Calculated properties

Q: What does r2SCAN+rVV10 give for CoCp2 adsorbed on bare Ge(100), with buckled dimers (p(2×2)) (undissociated, 0.78 molecules/nm²) (remark: this method missed its lab check; partly dissociated, with a bond stretched by over 18%; a dense layer's value rather than a lone molecule's)?
A: The ΔE$_{ads}$ (negative means binding) is -1.57 eV.